Within r²SCAN, Li4 O6 Pt1 Ti1 in C2 is found to have an electrons per atom (filled shells, Pt 5d) of 7.7, a band centre from the valence band top (filled shells, Pt 5d) of -3.76 eV, an electrons per atom (filled shells, Ti 3d) of 2.0, a band centre from the valence band top (filled shells, Ti 3d) of -3.98 eV, an electrons per atom (filled shells, O 2p) of 5.1 and a band centre from the valence band top (filled shells, O 2p) of -3.14 eV.
As2 S3 Te1 Y6 in C2/m was studied in r²SCAN, where its shear modulus equals 52.8 GPa, its Young's modulus equals 131 GPa, its Poisson ratio equals 0.24, its density equals 5.31 g/cm³, its hydrostatic bulk modulus equals 84.4 GPa and its universal anisotropy index equals 0.92.
Ba2 Ni1 Sn6 in P-3m1 was studied in r²SCAN, where its states at Fermi level with spin-orbit coupling equals 0.37 per eV per atom.
Ce2 Pu1 S6 Y3 in C2/m was studied in r²SCAN, where its states at Fermi level with spin-orbit coupling equals 0.60 per eV per atom.